Q: What does DFT (r2SCAN) give for GaAlO₃ (space group R-3)?
A: The ionisation energy of a hydrogen-like donor is 43.5 meV, the donor Bohr radius is 13.9 Å and the effective static dielectric constant seen by a point charge is 11.8.

Task: estimate the DFT (r2SCAN) result for Tl4Sn3O12 (space group P-1).
Answer: ionisation energy of a hydrogen-like donor 5.0 meV, donor Bohr radius 69.9 Å and effective static dielectric constant seen by a point charge 20.6

Q: What does r2SCAN+rVV10 give for Mg₂Hg₈SeS₉ (space group C2)?
A: The ionisation energy of a hydrogen-like donor is 16.4 meV, the donor Bohr radius is 20.2 Å and the effective static dielectric constant seen by a point charge is 22.2.

Task: estimate the r2SCAN+rVV10 result for CaCdS₂ (space group R-3m).
Answer: ionisation energy of a hydrogen-like donor 15.0 meV, donor Bohr radius 29.9 Å and effective static dielectric constant seen by a point charge 15.9

Task: estimate the DFT (r2SCAN) result for cadmium germanium nitride (space group I-42d).
Answer: ionisation energy of a hydrogen-like donor 15.0 meV, donor Bohr radius 41.0 Å and effective static dielectric constant seen by a point charge 11.7

Task: estimate the DFT (r2SCAN) result for Sr2OF2 (space group P-3m1).
Answer: ionisation energy of a hydrogen-like donor 99.23 meV, donor Bohr radius 7.4 Å and effective static dielectric constant seen by a point charge 10.4

Q: What does r2SCAN+D4 give for Hg3TeSe2 (space group C2)?
A: The ionisation energy of a hydrogen-like donor is 22.4 meV, the donor Bohr radius is 14.3 Å and the effective static dielectric constant seen by a point charge is 22.9.

Q: What does DFT (r2SCAN) give for silicon carbide (space group P-3m1)?
A: The ionisation energy of a hydrogen-like donor is 62.1 meV, the donor Bohr radius is 11.8 Å and the effective static dielectric constant seen by a point charge is 9.6.